Calculated properties

- the gas-phase ion-pair formation e⁻ + MoCpCl → MoCp⁺ + Cl⁻ + e⁻: PBE0-D3(BJ)//ωB97X-D3(BJ) (remark: not checked against measurements) thermodynamic energy threshold E_thr at 0 K 7.55 eV
- gaseous TaCl5(PMe3), name: pentachloro(trimethylphosphine)tantalum: B2GP-PLYP-D3(BJ)//ωB97X-D3(BJ) (remark: not checked against measurements) ionization energy without geometry relaxation 9.58 eV, adiabatic ionization energy 8.85 eV, electron affinity at the fixed neutral geometry 1.77 eV, AEA 2.10 eV, vertical detachment energy of the anion 2.38 eV